According to MACE-MPA-0 (machine-learned potential), As1 Nb1 S4 [I4̄] has a formation energy per atom of -0.3 eV atom⁻¹.
According to PBE, Cd1 S5 Zn4 [I4̄m2] has a minimum optical phonon frequency ω_min at the Γ point (imaginary modes negative) of 34.19 cm-1.